Simulation summary

formula & symmetry & case & method & remark & result \\
\hline
tetragonal Pd2Au2Al & I4/mmm & (001)-oriented surface, 9.0 Å thick layer & hybrid DFT (HSE06) & - & density of states within about 0.2 eV of the Fermi energy 0.239 states/eV per atom \\
hexagonal LaPdGa & P-62m & (10-10)-oriented surface, 12.4 Å thick layer & DFT (PBEsol) & - & density of states within about 0.2 eV of the Fermi energy 0.740 states/eV per atom \\
trigonal Cs2NaMnH6 & P-3m1 & neutral Mn vacancy (VMn), 60-atom host supercell & HISS & doubtful & computed largest energy gap near the Fermi level 2.257 eV; computed ε(lowest unoccupied) − ε(highest occupied) 2.257 eV \\
rhombohedral PdNi3 & R-3m & - & hybrid DFT (HSE06) & doubtful: it includes the strain energy of another functional's geometry & formation energy -0.11 eV atom⁻¹ \\